Calculated properties

## RaCo(SO4)2 (#2)
r2SCAN+U shifted to the HSE06 gap results
absorption threshold for vertical transitions at α = 1 μm⁻¹: 5.53 eV
theoretical E_onset − Eg: 0.57 eV
absorption threshold for vertical transitions at α = 10 μm⁻¹: 7.18 eV
linear absorption coefficient (direct transitions, 589 nm): 0.00 per μm
theoretical maximum power conversion efficiency of a 0.5 μm thick solar cell from direct absorption: 0.0 %

## RbRh(SeO4)2 (#148)
r2SCAN shifted to the HSE06 gap results
absorption threshold for vertical transitions at α = 1 μm⁻¹: 4.01 eV
theoretical E_onset − Eg: 0.15 eV
absorption threshold for vertical transitions at α = 10 μm⁻¹: 4.27 eV
linear absorption coefficient (direct transitions, 589 nm): 0.00 per μm
theoretical maximum power conversion efficiency of a 0.5 μm thick solar cell from direct absorption: 0.0 %

## Na5TlBr6 (C2/m)
r2SCAN+rVV10 shifted to the HSE06 gap results
absorption threshold for vertical transitions at α = 1 μm⁻¹: 4.72 eV
theoretical E_onset − Eg: 0.05 eV
absorption threshold for vertical transitions at α = 10 μm⁻¹: 5.10 eV
linear absorption coefficient (direct transitions, 589 nm): 0.00 per μm
theoretical maximum power conversion efficiency of a 0.5 μm thick solar cell from direct absorption: 0.0 %

## RbNaZn2F6 (#123)
r2SCAN shifted to the HSE06 gap results
absorption threshold for vertical transitions at α = 1 μm⁻¹: 8.21 eV
theoretical E_onset − Eg: 2.12 eV
absorption threshold for vertical transitions at α = 10 μm⁻¹: 8.38 eV
linear absorption coefficient (direct transitions, 589 nm): 0.00 per μm
theoretical maximum power conversion efficiency of a 0.5 μm thick solar cell from direct absorption: 0.0 %

## Rb5TlCl6 (C2/m)
r2SCAN+rVV10 shifted to the HSE06 gap results
absorption threshold for vertical transitions at α = 1 μm⁻¹: 5.58 eV
theoretical E_onset − Eg: 0.02 eV
absorption threshold for vertical transitions at α = 10 μm⁻¹: 5.75 eV
linear absorption coefficient (direct transitions, 589 nm): 0.00 per μm
theoretical maximum power conversion efficiency of a 0.5 μm thick solar cell from direct absorption: 0.0 %

## RbOH (#11)
r2SCAN shifted to the HSE06 gap results
absorption threshold for vertical transitions at α = 1 μm⁻¹: 5.05 eV
theoretical E_onset − Eg: 0.12 eV
absorption threshold for vertical transitions at α = 10 μm⁻¹: 6.51 eV
linear absorption coefficient (direct transitions, 589 nm): 0.00 per μm
theoretical maximum power conversion efficiency of a 0.5 μm thick solar cell from direct absorption: 0.0 %

## Rb2LiSrBr5 (#36)
r2SCAN+rVV10 shifted to the HSE06 gap results
absorption threshold for vertical transitions at α = 1 μm⁻¹: 5.60 eV
theoretical E_onset − Eg: 0.06 eV
absorption threshold for vertical transitions at α = 10 μm⁻¹: 6.61 eV
linear absorption coefficient (direct transitions, 589 nm): 0.00 per μm
theoretical maximum power conversion efficiency of a 0.5 μm thick solar cell from direct absorption: 0.0 %

## YbCmV2O8 (#119)
r2SCAN shifted to the HSE06 gap results
absorption threshold for vertical transitions at α = 1 μm⁻¹: 3.98 eV
theoretical E_onset − Eg: 0.00 eV
absorption threshold for vertical transitions at α = 10 μm⁻¹: 4.00 eV
linear absorption coefficient (direct transitions, 589 nm): 0.00 per μm
theoretical maximum power conversion efficiency of a 0.5 μm thick solar cell from direct absorption: 0.0 %

## GeOSe (#5)
r2SCAN+rVV10 shifted to the HSE06 gap results
absorption threshold for vertical transitions at α = 1 μm⁻¹: 3.14 eV
theoretical E_onset − Eg: 0.52 eV
absorption threshold for vertical transitions at α = 10 μm⁻¹: 3.77 eV
linear absorption coefficient (direct transitions, 589 nm): 0.00 per μm
theoretical maximum power conversion efficiency of a 0.5 μm thick solar cell from direct absorption: 3.0 %

## wurtz-kesterite Li2CoSnS4
r2SCAN shifted to the HSE06 gap results
absorption threshold for vertical transitions at α = 1 μm⁻¹: 3.23 eV
theoretical E_onset − Eg: 0.20 eV
absorption threshold for vertical transitions at α = 10 μm⁻¹: 3.50 eV
linear absorption coefficient (direct transitions, 589 nm): 0.00 per μm
theoretical maximum power conversion efficiency of a 0.5 μm thick solar cell from direct absorption: 2.4 %

## LiGa(BO3)(OH)·H2O (Cc)
r2SCAN+rVV10 shifted to the HSE06 gap results
absorption threshold for vertical transitions at α = 1 μm⁻¹: 6.88 eV
theoretical E_onset − Eg: 0.41 eV
absorption threshold for vertical transitions at α = 10 μm⁻¹: 7.61 eV
linear absorption coefficient (direct transitions, 589 nm): 0.00 per μm
theoretical maximum power conversion efficiency of a 0.5 μm thick solar cell from direct absorption: 0.0 %

## Sr3ZnAl4O10 (#29)
r2SCAN shifted to the HSE06 gap results
absorption threshold for vertical transitions at α = 1 μm⁻¹: 5.57 eV
theoretical E_onset − Eg: 0.18 eV
absorption threshold for vertical transitions at α = 10 μm⁻¹: 6.74 eV
linear absorption coefficient (direct transitions, 589 nm): 0.00 per μm
theoretical maximum power conversion efficiency of a 0.5 μm thick solar cell from direct absorption: 0.0 %